Computed values

NiCu (space group I41/amd) was studied in PET-OMat-S (machine-learned potential), where its ΔE_f equals 0.03 eV per atom. YPt2In (space group P21/m) was studied in r²SCAN+SOC (remark: doubtful: it includes the strain energy of another functional's geometry), where its ΔE_f equals -1.00 eV per atom. Ca3YHf2As6(010) surface (space group C2/m) (slab thickness = 11.9 Å) was studied in PBEsol, where its E_surf equals 1.18 J m⁻². Sc8FeCu2(110) surface (space group C2/m) (slab thickness = 8.9 Å) was studied in r2SCAN, where its E_surf equals 1.52 J m⁻². Neutral Si(Sn) in ordered Si0.5Ge0.375Sn0.125 (space group Amm2) (32-atom supercell) was studied in r2SCAN, where its calculated largest energy gap near the Fermi level equals 0.354 eV and its calculated energy gap between occupied and unoccupied states equals 0.354 eV. Neutral Ga(i) in In5GaP2Sb4 (space group Pmm2) (24-atom host supercell, chemical potentials taken from the elemental phases) was studied in r2SCAN (remark: doubtful), where its E_f equals 1.58 eV. Within r2SCAN, LaPtNi2Pd2 (space group Cmmm) is found to have a cell parameter a of 5.344 Å, a b-axis length of 9.239 Å, a lattice parameter c of 4.068 Å, a density of 10.98 g/cm³, a mean nearest-neighbour (NN) spacing of 2.626 Å and an average nearest-neighbor distance around Pd (CN = 8) of 2.619 Å. Nb2Mo2O11 (space group R-3m) was studied in mTASK (remark: doubtful), where its hole eff. mass (directional harmonic avg.) equals 2.404 m_e.